Simulation summary

When oxygen in-diffusion at Ru(10-10) (14.4 O/nm² adlayer (10/cell), weakest-bound atom, subsurface ≤ 2.15 Å deep → 2.15–4.3 Å deep, most stable site of each range, rest on the surface) is calculated with RPBE + harmonic transition-state theory on rescaled rev-vdW-DF2 geometries and vibrations (remark: not checked against measurements), the log10 of the rate constant in s⁻¹ (200 °C) is -9.6, the log10 of the rate constant in s⁻¹ (300 °C) is -5.6 and the log10 of the rate constant in s⁻¹ (400 °C) is -2.8.